RPBE predicts that Ni3Al [Pm-3m, cubic] (L1_2 structure, uniaxial tension along [100], all other stress components relaxed) (remark: the same calculation in PBEsol missed its lab check; in PBEsol an instability sets in before the peak) has an ideal strength in tension (first peak of the true stress vs. strain curve) of 32.5 GPa.
DFT-PBEsol predicts that CoAl [Pm-3m, cubic] (under uniaxial tension along [110], all other stress components relaxed) (remark: the same calculation in r2SCAN missed its lab check; in r2SCAN an instability sets in before the peak) has an ideal strength in tension (first peak of the true stress vs. strain curve) of 38.0 GPa.